Simulation summary

[rev-vdW-DF2//r2SCAN+rVV10] bare Ru(0001), bis(ethylcyclopentadienyl)ruthenium adsorbed on a full inhibitor layer of acetone (bound by acetone → C3H5O* + ½ H2; 4.4 per nm²), 1.57 nm² cell (remark: not checked against measurements): molecular adsorption energy (negative if bound) = -0.69 eV
[optB88-vdW//r2SCAN+rVV10] bare TiN(100), bis(ethylcyclopentadienyl)ruthenium adsorbed on a full inhibitor layer of octylphosphonic acid (bound by OctPO3H2 → PC8H18O3* + ½ H2; 5.0 per nm²), 1.78 nm² cell (remark: not checked against measurements; its electronic state is in doubt): molecular adsorption energy (negative if bound) = -0.70 eV
[transition-state theory on rev-vdW-DF2//r2SCAN+rVV10] (101) surface of α-cristobalite SiO₂ with an areal chlorine density of 4.9 nm⁻², reaction MoCl5 → MoCl4(Cl)* + Cl* (in which the surface's Si-Cl bond parts, with what it took from the surface in brackets), surface cell area 1.63 nm², p = 10 Pa (remark: this method missed its lab check on sticking probabilities; the product can fall back, so it assumes a further step that takes 1 s): common logarithm of the net per-site reaction rate in s⁻¹ at 150 °C, competition from other reactions ignored = -14.3, common logarithm of the net per-site reaction rate in s⁻¹ at 250 °C, competition from other reactions ignored = -11.9, common logarithm of the net per-site reaction rate in s⁻¹ at 350 °C, competition from other reactions ignored = -10.8, common logarithm of the net per-site reaction rate in s⁻¹ at 450 °C, competition from other reactions ignored = -10.9
[HSE06-D3(BJ)//r2SCAN+rVV10] amorphous WO3 with 4.1 OH per nm² (a model of tungsten's native oxide), reaction [C2H3O2]* + MoCl5 → Cl* + [C2H3O2]MoCl4 at a full inhibitor layer of acetic acid (bound by AcOH + OH* → C2H3O2* + H2O; 3.4 per nm²), less one molecule per cell,, 1.46 nm² cell (remark: not checked against measurements; from a constrained structure, not a true saddle; one patch of a glass that a learned potential made): E_TS − E(separated reactants) = 0.24 eV, activation energy from the adsorbed state = 1.45 eV
[transition-state theory on rev-vdW-DF2//r2SCAN+rVV10] bare Co(0001) slab, reaction Ru(EtCp)2 → C14H17Ru* + H* (by C-H scission; Ru(EtCp)2 = bis(ethylcyclopentadienyl)ruthenium) at a full inhibitor layer of bis(dimethylamino)dimethylsilane (bound by SiMe2(NMe2)2 → SiC6H17N2* + ½ H2; 0.7 per nm²), surface cell area 1.47 nm², p = 10 Pa (remark: not checked against measurements; the inhibitors move aside, over an unknown barrier; with estimated vibrations): Arrhenius activation energy of the surface reaction starting from the adsorbed state at 250 °C = 0.15 eV, log10(k/s⁻¹) from the adsorbed state at 250 °C = 11.6
[transition-state theory on HSE06-D3(BJ)//r2SCAN+rVV10 (no better than guessing on published processes)] Si0.5Ge0.5(100)-(2×1), with one H on each dimer atom versus methylated amorphous SiO2 (a model of SiOCH), with 2.8 Si-CH3 and 1.4 OH per nm², initial uptake of bis(ethylcyclopentadienyl)ruthenium with no inhibitor, precursor pressure at the surface 10 Pa (remark: r2SCAN+rVV10 missed its lab check on sticking probabilities; first steps on ideal surfaces, not a film's selectivity; one patch of a glass that a learned potential made; the limits are for a further step that takes 1 s or no time; the slab may have a lower form; this approach missed its lab check on selectivity; uptake on SiOCH may be too high): lower bound on log₁₀ of the uptake rate on H-passivated SiGe relative to that on SiOCH (T = 150 °C) = -0.8, upper bound of the log10 uptake rate on hydrogen-terminated SiGe relative to SiOCH at 150 °C = 2.5
[RPBE//r2SCAN+rVV10] tungsten (110) surface with an ordered (2×1) oxygen adlayer in three-fold hollows at half-monolayer coverage, reaction Ru(EtCp)2 → C14H17Ru* + H* (by C-H scission, with the H going to the surface's O; Ru(EtCp)2 = bis(ethylcyclopentadienyl)ruthenium), surface cell area 1.13 nm² (remark: r2SCAN+rVV10 missed its lab check on barriers): activation energy from the adsorbed state = 0.91 eV, E_TS − E(separated reactants) = 1.40 eV
[optB88-vdW//r2SCAN+rVV10] bare NiAl(110), reaction MoO2Cl2 → MoOCl2* + O* at a full inhibitor layer of butanethiol (bound by BuSH → C4H9S* + ½ H2; 6.5 per nm²), 0.92 nm² cell (remark: not checked against measurements; from a constrained structure, not a true saddle; includes a rearrangement of the surface; the inhibitors move aside, over an unknown barrier; the top may be a constrained point on the way into the layer): E_TS − E(separated reactants) = 1.17 eV, shift of the transition-state energy by the inhibitor, inhibited less uninhibited surface, each at its best site = 2.97 eV
[transition-state theory on rev-vdW-DF2//r2SCAN+rVV10] bare cubic TaN(100), distorted, reaction HfCp(OMe)3 → Hf(C5H5)(OMe)2* + OMe* (HfCp(OMe)3 = (cyclopentadienyl)trimethoxohafnium), 1.54 nm² cell, gas at 10 Pa (remark: this method missed its lab check on sticking probabilities; a structure isn't fully relaxed; its electronic state is in doubt; the ideal slab's distortion is peculiar to this cell; the product can fall back, so it assumes a further step that takes 1 s; with estimated vibrations): common logarithm of the net per-site reaction rate in s⁻¹ at 150 °C, competition from other reactions ignored = -12.6, common logarithm of the net per-site reaction rate in s⁻¹ at 250 °C, competition from other reactions ignored = -10.3, common logarithm of the net per-site reaction rate in s⁻¹ at 350 °C, competition from other reactions ignored = -8.8, common logarithm of the net per-site reaction rate in s⁻¹ at 450 °C, competition from other reactions ignored = -7.6
[transition-state theory on r2SCAN+rVV10] clean CoSi₂(111) whose top three atomic planes are Si, Co and Si, in that order, reaction [C6H5N]H* + HfCl4 → [C6H5N]HfCl3* + HCl at a full inhibitor layer of aniline (bound by aniline → C6H6N* + H*; 3.6 per nm²), surface cell area 1.10 nm², p = 10 Pa (remark: not checked against measurements; from a constrained structure, not a true saddle; the true top may be higher; with estimated vibrations): Arrhenius activation energy of the surface reaction starting from the adsorbed state at 250 °C = 1.83 eV, log10 of the forward prefactor in s⁻¹ at 250 °C, with the adsorbed state as the initial state = 13.1, log10(k/s⁻¹) from the adsorbed state at 250 °C = -4.5, log10 of the reaction probability at 250 °C = -15.8
[ωB97M-V//r2SCAN+rVV10] amorphous HfO2 with 6.7 OH per nm², reaction O-H* + Hf(MeCp)2Me2 → O-Hf(MeCp)2Me* + CH4 (Hf(MeCp)2Me2 = dimethylbis(methylcyclopentadienyl)hafnium) at a full inhibitor layer of acetylacetone (enol) (bound by Hacac + OH* → C5H7O2* + H2O; 3.3 per nm²), 1.19 nm² cell (remark: not checked against measurements; from a constrained structure, not a true saddle; one patch of a glass that a learned potential made): E_TS − E(separated reactants) = 2.90 eV, activation energy from the adsorbed state = 3.73 eV, shift of the transition-state energy by the inhibitor, inhibited less uninhibited surface, each at its best site = 3.34 eV
[optB88-vdW//r2SCAN+rVV10] AlN(0001), with NH2 on three in four of the top Al atoms and NH3 on the rest, carrying the product of Ru(PhEt)(Et-chd) → Ru(PhEt)* + Et-chd, reaction Ru(PhEt)* + H2 → Ru(H2)* + PhEt (with the co-reactant's H-H bond parted), surface cell area 1.00 nm² (remark: not checked against measurements; the polar slab has an unscreened field; the precursor's own reaction is doubtful): overall reaction energy, separated reactants to separated products = 0.93 eV
[HSE06-D3(BJ)//r2SCAN+rVV10] amorphous TiO₂ with 4.1 OH per 100 Å² of surface, TiCl4 adsorbed on a full inhibitor layer of (dimethylamino)trimethylsilane (bound by SiMe3(NMe2) + H* → SiC3H9* + C2H7N; 3.4 per nm²), less one molecule per cell,, surface cell area 1.46 nm² (remark: not checked against measurements; includes a rearrangement of the surface; it binds more strongly between the inhibitors; one patch of a glass that a learned potential made): molecular adsorption energy (negative if bound) = -1.22 eV
[transition-state theory on optB88-vdW//r2SCAN+rVV10] hydroxylated hexagonal La₂O₃(0001) (10.0 OH/nm²), bis(ethylcyclopentadienyl)ruthenium adsorbed, surface cell area 1.20 nm², p = 10 Pa (remark: not checked against measurements; the slab has a lower form; the surface has many forms, and lower ones may exist): log10 of the equilibrium site occupancy (fraction of sites) by the intact molecule at 250 °C, neglecting reactions = -4.1
[transition-state theory on r2SCAN+rVV10] bare Rh(111), reaction MoOCl4 → MoOCl3* + Cl*, 0.99 nm² cell, gas at 10 Pa (remark: this method missed its lab check on sticking probabilities; a lower, reacted state exists; an upper limit; no saddle was found; r2SCAN+rVV10's magnetism here may be an artefact): log10 of the reaction probability at 250 °C = 0.0
[optB88-vdW//r2SCAN+rVV10] bare Cu(111) slab, HfCl4 adsorbed on a full inhibitor layer of butanoic acid (bound by nPrCOOH → C4H7O2* + ½ H2; 6.1 per nm²), surface cell area 1.48 nm² (remark: not checked against measurements): molecular adsorption energy (negative if bound) = -0.50 eV
[optB88-vdW//r2SCAN+rVV10] hydroxylated monoclinic ZrO2(-111), with 4.5 bridging OH per nm², carrying the product of O-H* + RuCpEt(CO)2 → O-RuEt(CO)2* + CpH, reaction RuEt(CO)2* + H2 → RuH(CO)2* + C2H6, surface cell area 1.33 nm² (remark: not checked against measurements; a higher saddle may lie on the way; the reference surface relaxed to a lower form): activation energy from the adsorbed state = 0.75 eV, E_TS − E(separated reactants) = 0.64 eV
[HSE06-D3(BJ)//r2SCAN+rVV10] amorphous Si3N4 with 4.3 NH2 and 4.3 NH per nm², tricarbonyl(trimethylenemethane)ruthenium adsorbed on a full inhibitor layer of phenol (bound by phenol → C6H5O* + H*; 1.7 per nm²), less one molecule per cell,, 1.16 nm² cell (remark: not checked against measurements; one patch of a glass that a learned potential made; the slab has a lower form): molecular adsorption energy (negative if bound) = -0.83 eV
[transition-state theory on ωB97M-V//r2SCAN+rVV10] Si₀.₅Ge₀.₅(100)-(2×1):H (1 H per dimer atom), reaction Si-H* + SiH3Cl → Si-Cl* + SiH4, surface cell area 1.22 nm², p = 10 Pa (remark: r2SCAN+rVV10 missed its lab check on sticking probabilities; one random arrangement of the alloy; with estimated vibrations): log10(k/s⁻¹) from the adsorbed state at 250 °C = -5.3
[transition-state theory on r2SCAN+rVV10] OH/H-terminated Si(100)-(2×1) (one of each per dimer, all OH on the same side of the dimer row), reaction O-H* + MoCl5 → O-MoCl4* + HCl at a full inhibitor layer of (dimethylamino)trimethylsilane (bound by SiMe3(NMe2) + H* → SiC3H9* + C2H7N; 3.4 per nm²), less one molecule per cell,, surface cell area 1.18 nm², p = 10 Pa (remark: not checked against measurements; an electron may have moved between the precursor and the surface; its electronic state is in doubt; with estimated vibrations): Arrhenius activation energy of the surface reaction starting from the adsorbed state at 400 °C = 1.31 eV, log10 of the forward prefactor in s⁻¹ at 400 °C, with the adsorbed state as the initial state = 11.1, log10(k/s⁻¹) from the adsorbed state at 400 °C = 1.3
[transition-state theory on r2SCAN+rVV10] bare Mo(110) slab, reaction MoF6 → MoF4* + F* + F* at a full inhibitor layer of butylphosphonic acid (bound by BuPO3H2 → PC4H10O3* + ½ H2; 5.9 per nm²), surface cell area 1.54 nm², p = 10 Pa (remark: not checked against measurements; a higher saddle may lie on the way; an inhibitor lifts off the surface, over an unknown barrier; each molecule is taken to wait as the bound ion; from a constrained structure, not a true saddle; includes a rearrangement of the surface; the adsorbed precursor is ionized, so this holds only at about one per cell; the inhibitors move aside, over an unknown barrier; the product can fall back, so it assumes a further step that takes 1 s; the top may be a constrained point on the way into the layer; with estimated vibrations): common logarithm of the net per-site reaction rate in s⁻¹ at 250 °C, competition from other reactions ignored = -23.1, common logarithm of the net per-site reaction rate in s⁻¹ at 400 °C, competition from other reactions ignored = -19.1, common logarithm of the net per-site reaction rate in s⁻¹ at 550 °C, competition from other reactions ignored = -17.8
[transition-state theory on rev-vdW-DF2//r2SCAN+rVV10] bare Pt(111) slab, reaction HfCl4 → HfCl3* + Cl* at a full inhibitor layer of aniline (bound by aniline → aniline*; 1.8 per nm²), surface cell area 1.67 nm², p = 10 Pa (remark: not checked against measurements; from a constrained structure, not a true saddle; the top may be a constrained point on the way into the layer; with estimated vibrations): log10 k_r (reverse reaction, k_r in s⁻¹) at 250 °C = 4.1